r²SCAN ΔSCF on r²SCAN+rVV10 geometries predicts that a surface Ta atom (bonded to 5 N, and to Sn of the adsorbate; 0.7 Å below the adsorbate-free surface's top heavy atom) beside reacted Sn(NMe2)4 (split into C6H18N3Sn (on Ta) and C2H6N (on Ta)) on bare cubic TaN(100), distorted (coverage 0.65 per nm²) (remark: its lab check passed, but had no case like this; the thin slab distorts; the surface is metastable, as it has a lower form; the slab is probably too thin, so it may be 0.4 eV off; other products may be lower) has a XPS chemical shift of Ta 4f7/2 from the substrate component of -0.24 eV, a Ta 4f7/2 CLS in the initial-state approximation, relative to the substrate peak of -0.37 eV and a Ta 4f7/2 core-level shift from the substrate line (final-state part only) of 0.13 eV.
r²SCAN ΔSCF on r²SCAN+rVV10 geometries gives a Ta atom (in C16H40N4Ta; bonded to 4 N, and to O of the surface) of reacted Ta(NtBu)(NEt2)3 (turned into C16H40N4Ta (with H from the slab, on O)) on (-111)-oriented monoclinic HfO2 after surface hydroxylation (2.3 × 10¹⁴ terminal and 2.3 × 10¹⁴ bridging OH groups/cm²) (coverage 0.57 per nm²) (remark: not checked against measurements; other products may be lower; less sure for a transition metal in a compound) a core-level Ta 4f7/2 binding-energy shift (relative to Ta bonded to 4 N in gaseous Ta(NtBu)(NEt2)3) of 0.42 eV, an initial-state part of the Ta 4f7/2 shift (relative to Ta bonded to 4 N in gaseous Ta(NtBu)(NEt2)3) of 1.21 eV and a final-state (screening) part of the Ta 4f7/2 shift (relative to Ta bonded to 4 N in gaseous Ta(NtBu)(NEt2)3) of -0.79 eV.
PBEsol ΔSCF on r²SCAN+rVV10 geometries predicts that a Ta atom (bonded to 5 Cl, and to O of the surface) of intact adsorbed TaCl5 on clean MgO(100) (coverage 0.71 per nm²) (remark: not checked against measurements; a bond of the surface opens; less sure, as electrons probably drifted into a level that the hole pulls down; less sure for a transition metal in a compound) has a Ta 4f7/2 chemical shift referenced to the tantalum atom bonded to 5 Cl in the free TaCl5 molecule of -2.61 eV.
HSE06 ΔSCF on r²SCAN+rVV10 geometries gives a Ta atom (in C6H18N3Ta; bonded to 3 N, and to 2 O of the surface) of the adsorbed product of the step O-H* + O-Ta(NMe2)4* → (O)2Ta(NMe2)3* + HNMe2 (earlier: Ta(NMe2)5 binds at O-H and loses NMe2 as HNMe2) on amorphous Ta2O5 bearing 4.7 OH groups per square nanometer (coverage 0.79 per nm²) (remark: its lab check passed, but had no case like this; one small patch, and a learned potential made the glass; the surface is metastable, as it has a lower form; the product may have lower forms; less sure for a transition metal in a compound) a XPS chemical shift of Ta 4f7/2 from the substrate component of -0.90 eV.